{"compound": "NiCr2TiO6", "space_group": "R3, rhombohedral", "method": "DFT-PBEsol", "elastic stiffness constant C44 [GPa]": 105.2, "largest local magnetic moment (spin contribution) [μB]": 2.475, "Poisson's ratio (Hill)": 0.316, "polycrystalline longitudinal sound velocity [km/s]": 8.093, "transverse sound velocity vt of the polycrystalline aggregate [km/s]": 4.197, "Debye temperature (elastic) [K]": 658.5}
{"compound": "PtCo2Ge4", "space_group": "R-3m, rhombohedral", "method": "MACE-MPA-0 (machine-learned potential)", "elastic stiffness constant C44 [GPa]": 74.82, "Poisson's ratio (Hill)": 0.356, "polycrystalline longitudinal sound velocity [km/s]": 4.752, "transverse sound velocity vt of the polycrystalline aggregate [km/s]": 2.247, "Debye temperature (elastic) [K]": 303.0}
{"compound": "CsGeSb", "space_group": "P63mc, hexagonal", "system": "at the lattice parameters of CsSnSb", "method": "DFT-r2SCAN", "elastic stiffness constant C44 [GPa]": 11.12, "Poisson's ratio (Hill)": 0.179, "polycrystalline longitudinal sound velocity [km/s]": 2.606, "transverse sound velocity vt of the polycrystalline aggregate [km/s]": 1.630, "Debye temperature (elastic) [K]": 153.8}
{"compound": "YNb2Ru3", "space_group": "P4/mmm", "method": "MACE-MPA-0 (machine-learned potential)", "elastic stiffness constant C44 [GPa]": 42.42, "Poisson's ratio (Hill)": 0.349, "polycrystalline longitudinal sound velocity [km/s]": 4.973, "transverse sound velocity vt of the polycrystalline aggregate [km/s]": 2.393, "Debye temperature (elastic) [K]": 308.2}